Computed values

- NbIrSi [Pnma], (013) surface: r²SCAN surface energy 2.66 J/m²
- Cu3Pb [Pmmn], (0 0 1)-oriented surface: r²SCAN surface energy 0.45 J/m²
- Ba2LuSbO6 [Fm-3m], (311) surface: r²SCAN (remark: may be polar) surface energy 1.53 J/m²
- Mg12CdZn23O36 [Cm], (0 1 0)-oriented surface: r²SCAN surface energy 1.26 J/m²
- MgAl2GeN4 [I-42m], (1 1 1)-oriented surface: r²SCAN (remark: may be polar) surface energy 2.65 J/m²
- Na2FeF5 [C2/c], (1 1 -2)-oriented surface: r²SCAN surface energy 0.40 J/m²
- GeMo2O8 [P2/c], (0 1 1)-oriented surface: r²SCAN surface energy 0.18 J/m²
- magnesium indium oxide [Imma], (1 1 0)-oriented surface: r²SCAN surface energy 1.37 J/m²
- indium(III) fluoride [R-3c], (01-12)-oriented surface: r²SCAN surface energy 0.78 J/m²
- Mg11Zn24SnO36 [Fmm2], (1 0 0)-oriented surface: r²SCAN surface energy 1.07 J/m²
- Mg4TeSe2S [P-4m2], (114) surface: r²SCAN+rVV10 surface energy 0.58 J/m²
- La4GeSe3 [I4/mmm], (0 0 1)-oriented surface: r²SCAN surface energy 0.63 J/m²
- Y2MgNi2 [P4/mbm], (0 0 1)-oriented surface, without spin polarization: r²SCAN surface energy 1.35 J/m²
- Ti2Nb2GaC3 [P63/mmc], (10-12) surface: r²SCAN surface energy 2.13 J/m²
- BaAgInSn2 [I-4m2], (1 0 0)-oriented surface: r²SCAN+rVV10 surface energy 0.63 J/m²
- Sc8Sb4Se3 [C2/m], (0 1 0)-oriented surface: r²SCAN surface energy 0.50 J/m²
- La(CN2)F [Cmcm], (0 1 0)-oriented surface: r²SCAN surface energy 0.71 J/m²
- Bi10Mo3O24 [C2], (3 1 -2)-oriented surface: r²SCAN surface energy 0.51 J/m²
- La2Cu2Ag [P4/mbm], (1 1 0)-oriented surface: r²SCAN surface energy 0.98 J/m²
- La3CuSn2 [Pnma], (1 0 1)-oriented surface: GGA-PBEsol surface energy 0.81 J/m²
- W7Mo24Cr [Fm-3m], (1 1 0)-oriented surface, without spin polarization: r²SCAN surface energy 3.13 J/m²
- Ta4V9 [R-3m], (01-15)-oriented surface: r²SCAN surface energy 2.74 J/m²
- Ta8Rh [R-3], (10-11)-oriented surface: r²SCAN surface energy 2.78 J/m²
- Zr5Tl2C3 [R-3m], (01-15)-oriented surface: r²SCAN surface energy 1.87 J/m²
- Ti9In3O2 [C2/m], (1 0 0)-oriented surface: r²SCAN surface energy 1.70 J/m²
- Zr2CuGe2 [C2/m], (2 0 -1)-oriented surface: r²SCAN surface energy 1.51 J/m²
- Cu2CdGeTe3S [Cm], (001) surface: r²SCAN+rVV10 (remark: may be polar) surface energy 0.79 J/m²
- Ti2InN MAX phase, (20-21)-oriented surface: DFT-LDA surface energy 1.93 J/m²
- bismuth chromite [Pnma], (1 0 1)-oriented surface: r²SCAN (remark: may be polar) surface energy 1.10 J/m²
- BaPd2SnSb [P2_1/m], (0 1 2)-oriented surface: r²SCAN surface energy 0.80 J/m²
- V2TcRu [Fm-3m], (311) surface: r²SCAN surface energy 3.11 J/m²
- W11Al4 [P4_2/mnm], (0 0 1)-oriented surface: r²SCAN surface energy 2.80 J/m²